Simulation summary

Crystal, Space group, Case, Functional, Remark, Total magnetic moment per cell [Bohr magnetons], Maximum spin magnetic moment on a single atom [Bohr magnetons]
ordered MgS₀.₂₅Te₀.₇₅, "P3m1, trigonal", "arsenic-on-tellurium substitution (site 3 of 3), 1 in 12", DFT (PBE), "doubtful: the moment doesn't fit the electron count, so bands are partly filled on this k-mesh", 0.772, 0.205